Calculated properties

Within BLYP+D3(BJ), Al$_4$InP$_5$ in R3m (-0.5% (0001) biaxial strain) is found to have a strain energy of 0.593 meV per atom and a mean in-plane stress (negative in compression) of -0.899 GPa.